{"compound": "Mn2GaB6", "space_group": "No. 166", "method": "RPA@PBEsol", "remark": "doubtful: it includes the strain energy of another functional's geometry", "formation energy [eV per atom]": 0.05}
{"compound": "Ca3ZnN2O", "space_group": "No. 123", "method": "DFT (PBEsol)", "formation energy [eV per atom]": -1.44}
{"compound": "ZrVNiSi3", "space_group": "No. 38", "method": "DFT (PBEsol)", "formation energy [eV per atom]": -0.55}
{"compound": "Pb4CdSe5", "space_group": "R-3m", "method": "PET-OMAD-S (machine-learned potential)", "formation energy [eV per atom]": -0.52}
{"compound": "Ga2Al2PN3", "space_group": "No. 160", "method": "HSE06 hybrid DFT", "remark": "doubtful: it includes the strain energy of another functional's geometry", "formation energy [eV per atom]": -0.70}
{"compound": "AlPO2S2", "space_group": "No. 1", "method": "DFT (PBEsol)", "formation energy [eV per atom]": -1.56}
{"compound": "LiAuO2", "space_group": "No. 63", "method": "DFT (PBEsol)", "formation energy [eV per atom]": -0.82}
{"compound": "In5AlP6", "space_group": "No. 156", "method": "PET-MAD-S 1.6 (machine-learned potential)", "formation energy [eV per atom]": -0.41}
{"compound": "ZnNiH3", "space_group": "No. 221", "method": "DFT-LDA", "formation energy [eV per atom]": 0.07}
{"compound": "MgSiPSb", "space_group": "No. 24", "method": "r2SCAN meta-GGA", "formation energy [eV per atom]": -0.27}
{"compound": "BaCaSnO4", "space_group": "No. 63", "method": "SevenNet-0 (machine-learned potential)", "formation energy [eV per atom]": -2.33}
{"compound": "InSbSe2", "space_group": "No. 123", "method": "MACE-MPA-0 (machine-learned potential)", "formation energy [eV per atom]": -0.25}
{"compound": "InAl4P5", "space_group": "No. 8", "method": "PBEsol+D3(BJ)", "formation energy [eV per atom]": -0.43}
{"compound": "Cd2HgS2Te", "space_group": "No. 44", "method": "HSE06 hybrid DFT", "formation energy [eV per atom]": -0.55}
{"compound": "FeSnSi", "space_group": "No. 139", "method": "GAM", "formation energy [eV per atom]": -0.10}
{"compound": "MgZnSn2P3Sb", "space_group": "P1", "method": "LAK", "remark": "doubtful: it includes the strain energy of another functional's geometry", "formation energy [eV per atom]": -0.27}
{"compound": "AgBiSF2", "space_group": "Cmcm", "method": "DFT-LDA", "remark": "doubtful: it relaxed to a cell whose proportions differ from the given one's by over 8%", "formation energy [eV per atom]": -1.35}
{"compound": "MgNb2Rh3", "space_group": "No. 123", "method": "optB88-vdW", "remark": "doubtful: it includes the strain energy of another functional's geometry", "formation energy [eV per atom]": -0.48}
{"compound": "In5Sb3Te3", "space_group": "No. 25", "method": "DFT (PBEsol)", "formation energy [eV per atom]": -0.14}
{"compound": "MgAu5As", "space_group": "No. 123", "method": "vdW-DF-C09", "formation energy [eV per atom]": -0.08}
{"compound": "LaCu2Zn2B", "space_group": "No. 123", "method": "AM05", "formation energy [eV per atom]": -0.09}
{"compound": "Au2Ga2P2SbAs", "space_group": "P2", "method": "r2SCAN meta-GGA", "formation energy [eV per atom]": -0.09}
{"compound": "LiSi2Sb3", "space_group": "No. 44", "method": "DFT (PBEsol)", "formation energy [eV per atom]": 0.07}
{"compound": "MnP-type WP", "space_group": "No. 62", "method": "optB88-vdW", "formation energy [eV per atom]": -0.34}
{"compound": "PoAl2S4", "space_group": "No. 87", "method": "r²SCAN+D3(BJ)", "remark": "doubtful: it includes the strain energy of another functional's geometry", "formation energy [eV per atom]": -0.98}
{"compound": "Cd2Zn4S3Se3", "space_group": "No. 156", "method": "rVV10", "remark": "doubtful: it includes the strain energy of another functional's geometry", "formation energy [eV per atom]": -0.70}
{"compound": "LaNi2AsN", "space_group": "No. 63", "method": "HSE06 hybrid DFT", "formation energy [eV per atom]": -0.76}
{"compound": "InAlAsSb", "space_group": "No. 59", "method": "DFT (PBEsol)", "formation energy [eV per atom]": 0.00}
{"compound": "NaCO3", "space_group": "No. 167", "method": "TM", "formation energy [eV per atom]": -1.35}
{"compound": "MgCuAl", "space_group": "No. 74", "method": "r²SCAN-L", "formation energy [eV per atom]": -0.20}
{"compound": "Ta2Au", "space_group": "No. 69", "method": "HSE06 hybrid DFT", "formation energy [eV per atom]": -0.12}
{"compound": "Ni4CuAgAl6", "space_group": "No. 12", "method": "r2SCAN meta-GGA", "formation energy [eV per atom]": -0.46}